DFT results

crystal	symmetry	system	theory	result
InGa2AlO6	R3	-	PBE+D3	mixing energy relative to Ga₃AlO₆ and In₃AlO₆ in the R3 structure 23.07 meV/atom
tetragonal In₂AlAs₃ (100)	I4̄m2, no. 119	slab thickness = 8.4 Å	HSE06@PBE	VBM depth below vacuum 5.35 eV
hexagonal Ti₃V₂Si₃	P6₃/mcm, no. 193	point defect W_V, 1 out of 8	PET-OMat-S (machine-learned potential)	ΔE_sub 0.56 eV
hexagonal graphite (C)	-	-	HSE03	theoretical HOMO-LUMO gap 0.000 eV